Relaxed structures from a DFT study of Cd on Ga's site at the Sb core of the 30° Shockley partial in GaSb (F-43m)

They can include metastable forms and reference structures, such as a clean host or a free molecule. Learned potentials proposed many of the starting structures, and made any amorphous part.

The defect in the dipole's cell (CdGa287Sb288, charge +1), relaxed in r2SCAN:
576
Lattice="23.1983 -21.2788 1.0439 21.9976 21.2788 -0.9209 0 0 17.3492" pbc="T T T"
Sb 13.514 10.179 -0.387
Ga 31.074 11.071 -0.315
Sb 18.603 6.638 -0.2
Sb 26.128 6.626 -0.167
Ga 21.111 7.51 -0.167
Ga 28.624 7.505 -0.224
Sb 21.081 10.165 -0.181
Sb 28.591 10.158 -0.232
Ga 23.585 11.041 -0.178
Ga 16.038 11.051 -0.25
Sb 16.067 13.717 -0.22
Ga 26.082 14.577 -0.173
Sb 23.706 3.087 -0.079
Ga 18.669 3.984 -0.127
Ga 26.2 3.972 -0.105
Sb 23.584 13.696 -0.14
Ga 18.589 14.594 -0.149
Sb 26.109 17.226 -0.093
Sb 18.658 17.254 -0.056
Ga 16.485 0.453 0.035
Ga 21.179 18.153 -0.033
Sb 14.053 -0.479 0.112
Ga 23.828 0.433 0.052
Ga 14.033 -3.142 0.288
Ga 29.067 -3.095 0.268
Sb 31.693 -7.498 0.436
Sb 34.227 -3.876 0.435
Ga 11.613 -6.84 0.48
Ga 34.211 -6.562 0.536
Sb 11.632 -4.234 0.479
Sb 9.076 -7.577 0.637
Ga 6.59 -3.15 0.726
Ga 36.772 -3.039 0.93
Sb 6.644 -0.515 0.88
Ga 4.24 0.458 1.027
Sb 44.593 -0.458 1.187
Ga 42.118 0.446 1.257
Sb 4.599 3.105 1.321
Sb 36.934 -0.395 1.417
Ga 7.159 3.999 1.429
Sb 7.183 6.665 1.483
Ga 37.32 4.054 1.627
Sb 37.359 6.692 1.664
Ga 9.722 7.509 1.697
Sb 12.356 3.033 1.848
Sb 34.835 3.216 1.831
Ga 32.363 7.565 1.799
Sb 32.342 10.204 1.823
Ga 12.257 11.103 1.753
Sb 10.424 -0.68 1.908
Ga 14.852 3.975 1.947
Sb 14.81 6.638 1.864
Sb 29.887 6.636 1.935
Sb 17.309 10.178 1.932
Ga 27.341 11.044 1.945
Ga 29.949 3.98 2.007
Sb 22.371 6.628 2.012
Ga 17.325 7.516 1.953
Ga 24.873 7.506 2.002
Sb 24.841 10.162 1.988
Ga 19.822 11.053 1.984
Sb 19.838 13.714 2.024
Sb 27.336 13.697 1.977
Ga 22.347 14.597 2.039
Sb 32.521 -0.436 2.132
Sb 19.939 3.093 2.066
Sb 27.463 3.09 2.066
Ga 22.441 3.972 2.077
Sb 22.404 17.257 2.132
Ga 24.912 18.157 2.104
Sb 25.131 -0.451 2.211
Ga 12.765 0.41 2.222
Ga 20.093 0.442 2.24
Ga 27.624 0.435 2.169
Sb 17.606 -0.446 2.28
Sb 20.267 -18.167 2.389
Ga 22.773 -17.27 2.355
Sb 22.842 -14.612 2.44
Ga 22.834 -6.642 2.443
Sb 22.771 -3.985 2.37
Ga 17.749 -3.101 2.39
Ga 25.274 -3.105 2.376
Ga 17.853 -13.709 2.501
Ga 25.355 -13.729 2.452
Sb 17.857 -11.059 2.523
Sb 25.375 -11.068 2.481
Ga 20.356 -10.177 2.478
Ga 27.889 -10.183 2.527
Sb 20.331 -7.522 2.456
Sb 27.879 -7.523 2.498
Ga 15.311 -6.658 2.53
Sb 15.267 -4.003 2.471
Sb 30.353 -3.977 2.479
Ga 32.863 -3.053 2.533
Ga 30.395 -6.638 2.579
Ga 10.351 -3.238 2.567
Sb 32.944 -11.09 2.687
Ga 12.851 -10.219 2.659
Sb 12.832 -7.578 2.683
Sb 35.477 -7.497 2.74
Ga 34.81 0.704 2.669
Ga 7.826 -6.673 2.819
Sb 7.836 -4.029 2.875
Ga 38.009 -6.653 2.981
Cd 8.131 0.483 3.036
Sb 38.065 -3.992 3.073
Ga 40.612 -3.128 3.164
Sb 3.068 -0.453 3.219
Ga 0.591 0.45 3.288
Sb 40.886 -0.473 3.408
Ga 38.418 0.393 3.517
Sb 8.465 3.174 3.609
Sb 38.542 3.083 3.74
Ga 11.003 3.943 3.927
Sb 11.022 6.619 3.898
Ga 36.115 7.558 3.85
Ga 33.63 4.17 3.99
Sb 33.592 6.776 3.98
Ga 13.53 7.53 4.006
Sb 13.526 10.203 3.951
Ga 31.093 11.061 4.014
Sb 18.593 6.631 4.14
Ga 28.634 7.519 4.109
Sb 28.597 10.171 4.103
Ga 16.045 11.072 4.089
Sb 16.062 13.737 4.123
Sb 16.144 3.093 4.159
Sb 31.211 3.091 4.159
Ga 18.658 3.973 4.214
Ga 26.204 3.971 4.23
Sb 26.139 6.627 4.167
Ga 21.103 7.507 4.172
Sb 21.081 10.165 4.155
Ga 23.587 11.046 4.159
Sb 23.596 13.704 4.196
Ga 18.584 14.601 4.196
Ga 26.098 14.589 4.161
Sb 26.147 17.245 4.246
Ga 31.279 0.409 4.312
Sb 23.711 3.089 4.256
Sb 18.641 17.26 4.296
Ga 21.158 18.155 4.312
Sb 28.808 -0.454 4.392
Sb 21.392 -0.449 4.394
Ga 16.286 0.447 4.422
Ga 23.879 0.436 4.372
Sb 24.01 -18.164 4.519
Ga 26.538 -17.275 4.532
Ga 21.509 -3.103 4.528
Sb 13.788 -0.475 4.527
Ga 19.025 -17.273 4.574
Sb 26.607 -14.612 4.624
Ga 21.591 -13.726 4.614
Sb 21.606 -11.067 4.644
Ga 24.113 -10.185 4.644
Sb 24.093 -7.526 4.622
Ga 19.077 -6.645 4.625
Sb 19.017 -3.99 4.556
Sb 26.545 -3.991 4.568
Ga 14.002 -3.124 4.636
Ga 29.053 -3.099 4.611
Sb 19.09 -14.615 4.652
Ga 29.129 -13.72 4.691
Sb 29.16 -11.054 4.71
Ga 16.608 -10.182 4.701
Sb 16.583 -7.532 4.684
Ga 26.603 -6.648 4.651
Sb 14.122 -11.087 4.793
Ga 31.686 -10.176 4.831
Sb 31.7 -7.498 4.773
Ga 11.543 -6.642 4.835
Sb 11.511 -3.973 4.831
Sb 34.247 -3.879 4.769
Ga 34.22 -6.564 4.871
Sb 9.068 -7.569 4.964
Ga 6.646 -3.13 5.118
Ga 36.816 -3.082 5.247
Ga 34.897 0.698 5.181
Sb 6.846 -0.488 5.299
Ga 4.391 0.443 5.386
Sb 44.513 -0.455 5.557
Ga 42.032 0.448 5.642
Sb 4.609 3.111 5.647
Sb 37.18 -0.465 5.7
Ga 7.145 4.036 5.723
Sb 7.185 6.686 5.838
Ga 37.347 4.058 5.921
Sb 37.369 6.694 5.996
Ga 9.728 7.511 6.028
Sb 34.876 3.196 6.08
Ga 12.257 11.106 6.093
Sb 12.315 3.043 6.184
Sb 14.798 6.625 6.205
Ga 32.356 7.575 6.182
Sb 32.34 10.211 6.178
Ga 14.839 3.955 6.295
Ga 29.941 3.985 6.306
Sb 22.373 6.627 6.346
Sb 29.881 6.64 6.274
Ga 17.317 7.507 6.293
Ga 24.875 7.503 6.334
Sb 17.306 10.171 6.267
Sb 24.838 10.158 6.324
Ga 19.821 11.046 6.321
Ga 27.337 11.034 6.284
Sb 27.325 13.684 6.32
Sb 32.746 -0.38 6.414
Sb 19.944 3.093 6.4
Sb 27.457 3.09 6.406
Ga 22.444 3.971 6.413
Sb 19.841 13.706 6.358
Ga 22.35 14.594 6.372
Ga 24.911 18.158 6.429
Ga 20.121 0.442 6.535
Sb 22.407 17.253 6.46
Sb 17.642 -0.453 6.551
Sb 25.096 -0.455 6.576
Ga 27.575 0.435 6.551
Sb 20.252 -18.166 6.732
Ga 22.761 -17.267 6.693
Sb 22.768 -3.988 6.712
Ga 17.753 -3.107 6.713
Ga 25.269 -3.108 6.717
Ga 12.548 0.43 6.741
Sb 22.836 -14.609 6.778
Ga 17.861 -13.706 6.832
Ga 25.349 -13.721 6.788
Sb 25.377 -11.06 6.817
Ga 20.358 -10.177 6.817
Sb 20.33 -7.523 6.799
Sb 27.89 -7.512 6.834
Ga 22.832 -6.644 6.784
Sb 15.273 -4.012 6.79
Sb 30.378 -3.955 6.81
Sb 17.86 -11.057 6.862
Ga 27.892 -10.174 6.867
Sb 12.836 -7.582 6.945
Ga 15.32 -6.665 6.855
Ga 30.41 -6.622 6.913
Ga 32.893 -3.016 6.855
Sb 32.946 -11.088 7.028
Ga 12.851 -10.222 6.958
Sb 35.472 -7.495 7.084
Ga 10.3 -3.246 7.115
Ga 7.822 -6.729 7.165
Ga 38.001 -6.649 7.334
Sb 7.816 -4.093 7.253
Sb 38.045 -3.985 7.442
Ga 40.586 -3.114 7.516
Sb 3.065 -0.449 7.509
Ga 7.885 0.471 7.534
Ga 0.603 0.461 7.588
Sb 10.263 -0.654 7.739
Sb 40.765 -0.451 7.804
Sb 8.38 3.087 7.906
Ga 38.276 0.481 7.953
Sb 38.513 3.139 8.091
Sb 10.981 6.581 8.239
Ga 36.113 7.562 8.182
Ga 10.965 3.891 8.276
Ga 33.646 4.006 8.301
Sb 33.628 6.662 8.304
Ga 13.504 7.501 8.344
Sb 13.514 10.18 8.288
Sb 28.591 10.156 8.442
Ga 16.038 11.051 8.425
Ga 31.077 11.06 8.357
Sb 16.166 3.089 8.494
Sb 31.178 3.12 8.485
Ga 18.668 3.982 8.548
Sb 18.602 6.638 8.476
Sb 26.128 6.625 8.507
Ga 21.111 7.511 8.509
Ga 28.624 7.503 8.451
Sb 21.083 10.168 8.494
Ga 23.589 11.046 8.498
Sb 16.066 13.717 8.456
Sb 23.591 13.705 8.536
Ga 18.587 14.593 8.527
Ga 26.091 14.59 8.501
Ga 31.407 0.477 8.556
Sb 23.707 3.086 8.595
Ga 26.201 3.971 8.569
Sb 26.119 17.247 8.585
Sb 18.654 17.254 8.62
Ga 21.174 18.153 8.644
Sb 21.341 -0.45 8.743
Sb 28.914 -0.445 8.689
Ga 16.451 0.449 8.722
Ga 23.829 0.432 8.725
Sb 24.012 -18.157 8.849
Sb 14.005 -0.479 8.802
Ga 19.02 -17.269 8.919
Ga 26.539 -17.263 8.853
Sb 19.003 -3.988 8.895
Sb 26.556 -3.983 8.903
Ga 21.497 -3.104 8.866
Ga 29.068 -3.096 8.942
Sb 19.085 -14.611 8.991
Sb 26.606 -14.603 8.957
Ga 21.588 -13.726 8.954
Ga 29.125 -13.709 9.036
Sb 21.609 -11.066 8.982
Ga 16.597 -10.188 9.039
Ga 24.116 -10.183 8.983
Sb 16.569 -7.535 9.024
Sb 24.101 -7.524 8.958
Ga 19.064 -6.644 8.964
Ga 26.611 -6.642 8.987
Ga 14.032 -3.143 8.966
Sb 14.099 -11.069 9.127
Sb 29.157 -11.047 9.055
Sb 31.693 -7.497 9.113
Sb 34.227 -3.876 9.111
Ga 31.685 -10.174 9.169
Ga 11.61 -6.824 9.163
Ga 34.211 -6.561 9.213
Sb 11.621 -4.21 9.159
Sb 9.08 -7.589 9.307
Ga 6.609 -3.131 9.439
Ga 36.771 -3.038 9.605
Sb 6.641 -0.456 9.651
Ga 4.205 0.479 9.737
Sb 44.575 -0.458 9.874
Ga 42.105 0.448 9.937
Sb 4.567 3.122 9.991
Sb 36.932 -0.394 10.09
Ga 7.126 3.99 10.068
Sb 7.179 6.654 10.169
Ga 37.32 4.053 10.3
Sb 37.359 6.69 10.336
Ga 9.717 7.5 10.373
Ga 12.254 11.096 10.43
Sb 12.355 3.045 10.507
Sb 34.834 3.217 10.505
Sb 14.807 6.635 10.537
Ga 32.365 7.559 10.472
Sb 32.345 10.195 10.495
Ga 14.862 3.974 10.622
Sb 29.888 6.634 10.609
Ga 17.324 7.515 10.629
Sb 17.307 10.175 10.607
Ga 27.339 11.037 10.619
Sb 10.36 -0.674 10.669
Sb 19.94 3.092 10.74
Sb 27.463 3.089 10.74
Ga 29.95 3.979 10.681
Sb 22.371 6.626 10.687
Ga 24.872 7.504 10.677
Sb 24.84 10.159 10.663
Ga 19.822 11.052 10.659
Sb 19.837 13.712 10.699
Sb 27.331 13.689 10.651
Ga 22.347 14.596 10.714
Sb 32.52 -0.436 10.807
Ga 27.626 0.435 10.842
Ga 22.442 3.971 10.751
Sb 22.4 17.255 10.807
Ga 24.907 18.153 10.781
Sb 25.134 -0.452 10.883
Sb 17.609 -0.45 10.949
Ga 12.731 0.435 10.922
Ga 20.095 0.441 10.91
Ga 22.768 -17.265 11.03
Sb 22.772 -3.987 11.043
Ga 25.274 -3.105 11.05
Sb 20.264 -18.166 11.066
Sb 22.838 -14.609 11.116
Ga 25.35 -13.725 11.128
Sb 20.333 -7.524 11.13
Ga 22.835 -6.643 11.117
Sb 15.272 -4.009 11.143
Ga 17.753 -3.105 11.062
Ga 17.854 -13.711 11.174
Sb 17.858 -11.061 11.196
Sb 25.373 -11.065 11.158
Ga 20.357 -10.179 11.151
Ga 27.885 -10.177 11.21
Sb 27.878 -7.518 11.177
Ga 15.317 -6.663 11.203
Sb 30.353 -3.977 11.155
Ga 32.863 -3.053 11.208
Ga 12.853 -10.226 11.329
Ga 30.395 -6.637 11.256
Ga 10.337 -3.265 11.271
Ga 34.808 0.706 11.344
Sb 32.941 -11.096 11.365
Sb 12.838 -7.585 11.351
Sb 35.474 -7.502 11.416
Ga 7.828 -6.719 11.492
Sb 7.842 -4.077 11.55
Ga 38.005 -6.657 11.657
Sb 38.061 -3.994 11.749
Ga 8.112 0.451 11.685
Ga 40.606 -3.129 11.839
Sb 3.039 -0.458 11.907
Ga 0.568 0.456 11.973
Sb 40.874 -0.474 12.086
Ga 38.409 0.394 12.194
Sb 8.432 3.068 12.225
Sb 38.54 3.084 12.416
Ga 36.116 7.554 12.523
Ga 11 3.881 12.606
Sb 10.993 6.574 12.573
Sb 13.514 10.179 12.626
Ga 33.63 4.17 12.666
Sb 33.592 6.776 12.656
Ga 13.511 7.498 12.681
Ga 31.097 11.045 12.688
Sb 16.149 3.09 12.833
Sb 31.21 3.092 12.834
Sb 18.595 6.63 12.814
Sb 26.14 6.625 12.842
Ga 21.105 7.508 12.847
Ga 28.634 7.516 12.783
Sb 21.083 10.166 12.83
Sb 28.598 10.166 12.777
Ga 23.59 11.048 12.835
Ga 16.035 11.058 12.764
Sb 16.055 13.726 12.797
Ga 26.106 14.594 12.838
Sb 23.712 3.088 12.93
Ga 18.662 3.973 12.888
Ga 26.204 3.97 12.904
Sb 23.602 13.708 12.871
Ga 18.578 14.594 12.87
Sb 26.158 17.254 12.918
Ga 23.883 0.436 13.043
Ga 31.278 0.41 12.986
Sb 18.635 17.254 12.97
Ga 21.152 18.15 12.986
Sb 21.399 -0.45 13.061
Sb 28.806 -0.453 13.067
Ga 16.298 0.443 13.089
Sb 24.001 -18.16 13.196
Ga 19.022 -17.272 13.25
Ga 26.527 -17.265 13.213
Sb 19.02 -3.993 13.229
Sb 26.543 -3.988 13.244
Ga 21.511 -3.104 13.201
Sb 13.802 -0.48 13.196
Sb 19.087 -14.614 13.328
Sb 26.6 -14.606 13.302
Ga 21.587 -13.724 13.291
Sb 21.603 -11.065 13.321
Ga 24.11 -10.184 13.321
Sb 24.092 -7.525 13.298
Ga 19.08 -6.647 13.299
Ga 26.6 -6.643 13.328
Ga 14.011 -3.131 13.307
Ga 29.052 -3.098 13.286
Ga 29.126 -13.727 13.373
Sb 29.159 -11.06 13.389
Ga 16.609 -10.184 13.375
Sb 16.586 -7.535 13.358
Sb 31.698 -7.501 13.449
Sb 34.245 -3.88 13.445
Sb 14.124 -11.092 13.464
Ga 31.684 -10.179 13.508
Ga 11.553 -6.663 13.505
Ga 34.218 -6.567 13.546
Sb 11.526 -3.997 13.51
Sb 9.077 -7.589 13.638
Ga 6.673 -3.148 13.766
Ga 36.813 -3.083 13.923
Sb 6.921 -0.483 13.882
Ga 34.894 0.699 13.857
Ga 4.42 0.446 14.022
Sb 44.493 -0.46 14.233
Ga 42.017 0.45 14.318
Sb 4.603 3.105 14.321
Sb 37.176 -0.466 14.378
Ga 7.151 3.97 14.403
Sb 7.194 6.64 14.496
Ga 37.345 4.059 14.597
Sb 37.368 6.696 14.672
Ga 9.726 7.495 14.708
Sb 34.875 3.197 14.756
Ga 12.254 11.097 14.768
Sb 12.322 3.025 14.867
Sb 14.796 6.619 14.881
Sb 29.88 6.64 14.949
Ga 32.356 7.574 14.859
Sb 17.304 10.168 14.941
Sb 32.34 10.21 14.858
Ga 14.844 3.951 14.968
Ga 29.94 3.985 14.981
Sb 22.374 6.626 15.021
Ga 17.315 7.505 14.967
Ga 24.875 7.502 15.008
Sb 24.838 10.156 14.998
Ga 19.82 11.044 14.995
Ga 27.337 11.031 14.957
Sb 19.84 13.704 15.031
Sb 27.325 13.68 14.995
Ga 22.349 14.593 15.045
Sb 32.743 -0.38 15.089
Sb 19.947 3.093 15.075
Sb 27.456 3.09 15.081
Ga 22.446 3.972 15.087
Sb 22.408 17.252 15.13
Ga 24.914 18.157 15.102
Sb 17.66 -0.455 15.214
Ga 20.135 0.443 15.203
Ga 27.574 0.435 15.227
Sb 25.094 -0.453 15.252
Sb 20.249 -18.165 15.408
Ga 22.76 -17.266 15.374
Sb 22.767 -3.987 15.388
Ga 17.758 -3.108 15.386
Ga 25.268 -3.106 15.393
Ga 12.581 0.413 15.409
Sb 22.833 -14.608 15.455
Ga 17.859 -13.705 15.508
Ga 25.346 -13.721 15.469
Sb 17.858 -11.056 15.539
Sb 25.375 -11.06 15.494
Ga 20.356 -10.176 15.494
Ga 27.89 -10.172 15.541
Sb 20.329 -7.522 15.476
Sb 27.888 -7.51 15.508
Ga 15.323 -6.668 15.528
Ga 22.83 -6.643 15.46
Sb 15.278 -4.014 15.464
Sb 30.376 -3.955 15.485
Ga 32.892 -3.015 15.529
Ga 12.854 -10.233 15.63
Sb 12.844 -7.596 15.616
Ga 30.408 -6.621 15.587
Sb 32.943 -11.101 15.701
Sb 35.47 -7.501 15.757
Ga 7.824 -6.74 15.829
Ga 10.314 -3.277 15.783
Sb 7.824 -4.109 15.912
Ga 37.999 -6.653 16.008
Sb 38.043 -3.988 16.116
Ga 40.584 -3.117 16.191
Sb 3.084 -0.451 16.153
Ga 0.615 0.458 16.239
Ga 7.938 0.451 16.169
Sb 10.312 -0.686 16.368
Sb 40.761 -0.453 16.482
Ga 38.274 0.482 16.63
Sb 8.396 3.068 16.598
Sb 38.512 3.14 16.767
Sb 10.984 6.572 16.917
Ga 36.113 7.564 16.86
Ga 10.979 3.879 16.963
Ga 33.645 4.008 16.978
Sb 33.627 6.664 16.982
Ga 13.504 7.499 17.02
Ga 31.405 0.477 17.232
Sb 16.169 3.091 17.171
Sb 31.177 3.12 17.161
Sb 21.339 -0.449 17.419
Sb 28.911 -0.444 17.365
Sb 24.019 -18.161 17.523
Ga 26.55 -17.275 17.547
Ga 21.496 -3.102 17.542
Ga 19.019 -17.269 17.595
Sb 26.61 -14.612 17.63
Ga 21.587 -13.725 17.632
Sb 24.1 -7.523 17.634
Ga 19.062 -6.642 17.641
Sb 19.002 -3.986 17.572
Sb 26.555 -3.982 17.578
Sb 19.084 -14.61 17.668
Ga 29.132 -13.724 17.696
Sb 21.608 -11.066 17.658
Sb 29.159 -11.057 17.717
Ga 16.596 -10.185 17.715
Ga 24.115 -10.182 17.659
Sb 16.567 -7.533 17.702
Ga 26.61 -6.641 17.661
Sb 14.098 -11.067 17.806
Ga 31.684 -10.176 17.84
